First-principles data

DFT (r2SCAN) gives Fe2Rh3 (I4/mmm, #139) a Fe 3d partial density of states at the Fermi level per eV per Fe atom of 0.13 and a Rh 4d partial density of states at the Fermi level per eV per Rh atom of 0.25.
DFT (r2SCAN) gives HfCrCo (Imma, #74) a Hf 5d partial density of states at the Fermi level per eV per Hf atom of 0.53, a Cr 3d partial density of states at the Fermi level per eV per Cr atom of 0.62 and a Co 3d partial density of states at the Fermi level per eV per Co atom of 0.69.
DFT (r2SCAN) gives Ti2V3Mn (R-3m, #166) a Ti 3d partial density of states at the Fermi level per eV per Ti atom of 1.04, a V 3d partial density of states at the Fermi level per eV per V atom of 1.11 and a Mn 3d partial density of states at the Fermi level per eV per Mn atom of 0.34.
r2SCAN+rVV10 predicts that CaLaY2Sb4 (P2/m) has a Ca 3d partial density of states at the Fermi level per eV per Ca atom of 0.24, a La 5d partial density of states at the Fermi level per eV per La atom of 0.24, a La 4f partial density of states at the Fermi level per eV per La atom of 0.070, an Y 4d partial density of states at the Fermi level per eV per Y atom of 0.17, a Sb 5s partial density of states at the Fermi level per eV per Sb atom of 0.003 and a Sb 5p partial density of states at the Fermi level per eV per Sb atom of 0.56.
DFT (r2SCAN) gives Sr3ZnSn2 (Pnma, #62) a Sr 4d partial density of states at the Fermi level per eV per Sr atom of 0.41, a Zn 3d partial density of states at the Fermi level per eV per Zn atom of 0.005, a Sn 5s partial density of states at the Fermi level per eV per Sn atom of 0.008 and a Sn 5p partial density of states at the Fermi level per eV per Sn atom of 0.28.
DFT (r2SCAN) predicts that IrBe2 (Cmcm, #63) has an Ir 5d partial density of states at the Fermi level per eV per Ir atom of 0.23.
DFT (r2SCAN) gives Hf3Pd2Zn7 (R-3m, #166) a Hf 5d partial density of states at the Fermi level per eV per Hf atom of 1.23, a Pd 4d partial density of states at the Fermi level per eV per Pd atom of 0.21 and a Zn 3d partial density of states at the Fermi level per eV per Zn atom of 0.017.
DFT (r2SCAN) gives LaMgPd2In4 (Amm2, #38) a La 5d partial density of states at the Fermi level per eV per La atom of 0.69, a La 4f partial density of states at the Fermi level per eV per La atom of 0.095, a Pd 4d partial density of states at the Fermi level per eV per Pd atom of 0.13, an In 5s partial density of states at the Fermi level per eV per In atom of 0.065 and an In 5p partial density of states at the Fermi level per eV per In atom of 0.38.
DFT (r2SCAN) predicts that Mg4Ga3 (P-3) has a Ga 4s partial density of states at the Fermi level per eV per Ga atom of 0.066 and a Ga 4p partial density of states at the Fermi level per eV per Ga atom of 0.42.
DFT (r2SCAN) predicts that Fe3Co5 (I4mm, #107) has a Fe 3d partial density of states at the Fermi level per eV per Fe atom of 0.47 and a Co 3d partial density of states at the Fermi level per eV per Co atom of 0.71.
DFT (r2SCAN) gives La3AgAl3Ge2 (P-62m, #189) a La 5d partial density of states at the Fermi level per eV per La atom of 0.63, a La 4f partial density of states at the Fermi level per eV per La atom of 0.076, an Ag 4d partial density of states at the Fermi level per eV per Ag atom of 0.13, an Al 3p partial density of states at the Fermi level per eV per Al atom of 0.29, a Ge 4s partial density of states at the Fermi level per eV per Ge atom of 0.022 and a Ge 4p partial density of states at the Fermi level per eV per Ge atom of 0.29.
DFT (r2SCAN) predicts that CrGa (R-3m, #166) has a Cr 3d partial density of states at the Fermi level per eV per Cr atom of 0.41, a Ga 4s partial density of states at the Fermi level per eV per Ga atom of 0.049 and a Ga 4p partial density of states at the Fermi level per eV per Ga atom of 0.17.
r2SCAN+rVV10 gives CaScSb (I4/mmm, #139) a Ca 3d partial density of states at the Fermi level per eV per Ca atom of 0.31, a Sc 3d partial density of states at the Fermi level per eV per Sc atom of 0.92, a Sb 5s partial density of states at the Fermi level per eV per Sb atom of 0.004 and a Sb 5p partial density of states at the Fermi level per eV per Sb atom of 0.059.
DFT (r2SCAN) predicts that HfTaN (C2/m, #12) has a Hf 5d partial density of states at the Fermi level per eV per Hf atom of 0.17, a Ta 5d partial density of states at the Fermi level per eV per Ta atom of 0.33 and a N 2p partial density of states at the Fermi level per eV per N atom of 0.047.
DFT (r2SCAN) gives La3Au5Zn6 (Immm) a La 5d partial density of states at the Fermi level per eV per La atom of 0.94, a La 4f partial density of states at the Fermi level per eV per La atom of 0.12, an Au 5d partial density of states at the Fermi level per eV per Au atom of 0.056 and a Zn 3d partial density of states at the Fermi level per eV per Zn atom of 0.007.
DFT (r2SCAN) gives HfZr2In (P4/mmm, #123) a Hf 5d partial density of states at the Fermi level per eV per Hf atom of 0.79, a Zr 4d partial density of states at the Fermi level per eV per Zr atom of 0.84, an In 5s partial density of states at the Fermi level per eV per In atom of 0.014 and an In 5p partial density of states at the Fermi level per eV per In atom of 0.20.
DFT (r2SCAN) gives La2NiAu (Pmc21, #26) a La 5d partial density of states at the Fermi level per eV per La atom of 1.20, a La 4f partial density of states at the Fermi level per eV per La atom of 0.11, a Ni 3d partial density of states at the Fermi level per eV per Ni atom of 0.34 and an Au 5d partial density of states at the Fermi level per eV per Au atom of 0.063.
DFT (r2SCAN) predicts that Co3Pd5 (Cmmm, #65) has a Co 3d partial density of states at the Fermi level per eV per Co atom of 0.78 and a Pd 4d partial density of states at the Fermi level per eV per Pd atom of 0.42.
DFT (r2SCAN) predicts that La3Ru4Ga4 (I-43m, #217) has a La 5d partial density of states at the Fermi level per eV per La atom of 0.76, a La 4f partial density of states at the Fermi level per eV per La atom of 0.11, a Ru 4d partial density of states at the Fermi level per eV per Ru atom of 0.70, a Ga 4s partial density of states at the Fermi level per eV per Ga atom of 0.039 and a Ga 4p partial density of states at the Fermi level per eV per Ga atom of 0.43.
DFT (r2SCAN) predicts that Ir2TiSn (I4/mmm, #139) has an Ir 5d partial density of states at the Fermi level per eV per Ir atom of 0.11, a Ti 3d partial density of states at the Fermi level per eV per Ti atom of 0.25, a Sn 5s partial density of states at the Fermi level per eV per Sn atom of 0.003 and a Sn 5p partial density of states at the Fermi level per eV per Sn atom of 0.070.
DFT (r2SCAN) predicts that IrGa2Al6 (P-62m, #189) has an Ir 5d partial density of states at the Fermi level per eV per Ir atom of 0.19, a Ga 4s partial density of states at the Fermi level per eV per Ga atom of 0.021, a Ga 4p partial density of states at the Fermi level per eV per Ga atom of 0.24 and an Al 3p partial density of states at the Fermi level per eV per Al atom of 0.17.
DFT (r2SCAN) predicts that MnNi4Zn3 (R-3m) has a Mn 3d partial density of states at the Fermi level per eV per Mn atom of 0.22, a Ni 3d partial density of states at the Fermi level per eV per Ni atom of 0.28 and a Zn 3d partial density of states at the Fermi level per eV per Zn atom of 0.008.
DFT (r2SCAN) predicts that Zr5Ru4Ga (P4/mmm, #123) has a Zr 4d partial density of states at the Fermi level per eV per Zr atom of 0.47, a Ru 4d partial density of states at the Fermi level per eV per Ru atom of 0.47, a Ga 4s partial density of states at the Fermi level per eV per Ga atom of 0.090 and a Ga 4p partial density of states at the Fermi level per eV per Ga atom of 0.14.
r2SCAN+rVV10 gives Nd2Sb (I4/mmm, #139) a Nd 5d partial density of states at the Fermi level per eV per Nd atom of 1.14, a Sb 5s partial density of states at the Fermi level per eV per Sb atom of 0.007 and a Sb 5p partial density of states at the Fermi level per eV per Sb atom of 0.083.
DFT (r2SCAN) predicts that Ba4GeSb (Pnma, #62) has a Ba 5d partial density of states at the Fermi level per eV per Ba atom of 0.14, a Ge 4s partial density of states at the Fermi level per eV per Ge atom of 0.004, a Ge 4p partial density of states at the Fermi level per eV per Ge atom of 0.094, a Sb 5s partial density of states at the Fermi level per eV per Sb atom of 0.005 and a Sb 5p partial density of states at the Fermi level per eV per Sb atom of 0.020.
DFT (r2SCAN) gives V2Ru2Ga (Cmcm, #63) a V 3d partial density of states at the Fermi level per eV per V atom of 0.59, a Ru 4d partial density of states at the Fermi level per eV per Ru atom of 0.23, a Ga 4s partial density of states at the Fermi level per eV per Ga atom of 0.016 and a Ga 4p partial density of states at the Fermi level per eV per Ga atom of 0.082.
DFT (r2SCAN) gives Ca2Pd4Ge3 (Cmce, #64) a Ca 3d partial density of states at the Fermi level per eV per Ca atom of 0.29, a Pd 4d partial density of states at the Fermi level per eV per Pd atom of 0.27, a Ge 4s partial density of states at the Fermi level per eV per Ge atom of 0.064 and a Ge 4p partial density of states at the Fermi level per eV per Ge atom of 0.52.
DFT (r2SCAN) predicts that Pd6Cu5P (Immm) has a Pd 4d partial density of states at the Fermi level per eV per Pd atom of 0.21, a Cu 3d partial density of states at the Fermi level per eV per Cu atom of 0.13 and a P 3p partial density of states at the Fermi level per eV per P atom of 0.44.
DFT (r2SCAN) predicts that Mg3RhSn (Cmcm, #63) has a Rh 4d partial density of states at the Fermi level per eV per Rh atom of 0.54, a Sn 5s partial density of states at the Fermi level per eV per Sn atom of 0.050 and a Sn 5p partial density of states at the Fermi level per eV per Sn atom of 0.71.
DFT (r2SCAN) predicts that CuAg5 (Cm, #8) has a Cu 3d partial density of states at the Fermi level per eV per Cu atom of 0.078 and an Ag 4d partial density of states at the Fermi level per eV per Ag atom of 0.037.
DFT (r2SCAN) gives Sr2CaRh4Sb3 (P-4m2, #115) a Sr 4d partial density of states at the Fermi level per eV per Sr atom of 0.46, a Ca 3d partial density of states at the Fermi level per eV per Ca atom of 0.24, a Rh 4d partial density of states at the Fermi level per eV per Rh atom of 0.75, a Sb 5s partial density of states at the Fermi level per eV per Sb atom of 0.028 and a Sb 5p partial density of states at the Fermi level per eV per Sb atom of 0.60.
DFT (r2SCAN) gives Fe2CoPt4Cu (P4mm, #99) a Fe 3d partial density of states at the Fermi level per eV per Fe atom of 0.82, a Co 3d partial density of states at the Fermi level per eV per Co atom of 1.15, a Pt 5d partial density of states at the Fermi level per eV per Pt atom of 0.30 and a Cu 3d partial density of states at the Fermi level per eV per Cu atom of 0.19.